DFT results

compound; space group; system; functional; VBM depth below vacuum [eV]
Cu2HfSe3; P21/m; 2D form, 1 monolayer; HLE17; 6.44